Simulation summary

WC run on RbSeS2 (P1) finished: hole mass (harmonic mean over directions) = 1.032 m_e
DFT-HSE06 run on Cs2TlH3F6 (C2/m) (remark: doubtful) finished: hole mass (harmonic mean over directions) = 3.913 m_e
vdW-DF-C09 run on KPb2C2O6F (P63/mmc), sheet, layer number N = 1 finished: hole mass (harmonic mean over directions) = 1.797 m_e
DFT-r2SCAN run on Pb2SnSeTe2 (P3m1) (remark: doubtful) finished: hole mass (harmonic mean over directions) = 0.096 m_e